DFT results

* methylated amorphous SiO2 as a model for SiOCH, with 2.8 Si–CH3 nm⁻² and 1.4 OH nm⁻², reaction [C4H12NSi]* + Ru(cymene)(chd) → [C4H12NSi]Ru(cymene)* + chd (Ru(cymene)(chd) = (1,3-cyclohexadiene)(p-cymene)ruthenium) at a full inhibitor layer of bis(dimethylamino)dimethylsilane (bound by SiMe2(NMe2)2 + H* → SiC4H12N* + C2H7N; 0.7 per nm²), 1.45 nm² cell, gas at 10 Pa: transition-state theory on optB88-vdW//r²SCAN+rVV10 (remark: not checked against measurements; from a constrained structure, not a true saddle; one patch of a glass that a learned potential made; the products lie above the transition state; the slab may have a lower form; the top may be a constrained point on the way into the layer; with estimated vibrations) lg(k/s⁻¹) for the reaction starting from the adsorbed state, 250 °C -10.6